DFT results

Calculations on trigonal Ba1 Ge1 Ir1 O6 (space group #149) with HSE06 yield a largest spin moment on one atom of 1.585 μB. Calculations on rhombohedral F6 K1 Rh1 (space group #148) (-1% biaxial strain parallel to (10-10)) with HSE06 yield a largest spin moment on one atom of 1.357 μB. With r2SCAN+rVV10, we obtain for cubic In3 Mn1 Sr1 (space group #221) a largest spin moment on one atom of 3.189 μB. With PBEsol, we obtain for rhombohedral Fe2 Se3 (space group #148) a largest spin moment on one atom of 1.474 μB.